MN15 gives Sc2InAlN4 (Pm, No. 6) ((010) in-plane biaxial strain of +1.5%, no out-of-plane cell relaxation) a calculated min. direct gap of 4.435 eV.
r²SCAN predicts that zincblende GaN (F-43m, No. 216) (+1.5% uniaxial strain parallel to [111]) has a cell parameter a of 4.521 angstrom, a mass per unit volume of 6.018 g cm⁻³, a mean NN distance of 1.955 angstrom, a shortest bond length from Ga to its first coordination sphere of 1.955 angstrom, a d_max from Ga to its first coordination shell of 1.968 angstrom and a strain averaged over the two transverse directions of -0.249 %. As measured, unstrained GaN (zincblende, F-43m) has a density of 6.095 g/cm³. As measured, unstrained GaN (β, F-43m) has a = 4.52 Å.
r²SCAN+SOC gives TiGe (Cmcm, No. 63) (at the lattice parameters of ZrGe) a density of states within about 0.2 eV of the Fermi energy of 0.711 states/eV per atom and an average Fermi velocity of 2.587 10⁵ m/s.
r²SCAN predicts that CoAg5 (P4/mmm, No. 123) has a total magnetic moment per atom of 0.3 μB per atom.
PET-OMat-S (machine-learned potential) gives VW2CN2 (C2, No. 5) (P = 5 GPa) a volume of 10 Å^3/atom.
GGA-PBEsol predicts that Ca2Co3Au (R-3m, No. 166) (ε_biax = +2% in the (10-10) plane) (remark: without LO-TO splitting) has a highest optical phonon frequency at Γ of 242 cm^-1.
HISS predicts that CaTiCu2Ge (I-4m2, No. 119) (at the lattice parameters of CaTiIr2Ge) has a density of states within about 0.2 eV of the Fermi energy of 0.312 states/eV per atom.
r²SCAN predicts that BaMgAu2Zn2 (P-3m1) has an ab-plane electron-phonon resistivity at 300 K of 13.46 μΩ cm, a λe-ph of 0.487 and a conduction-electron mean free path at 300 K of 7.729 nm.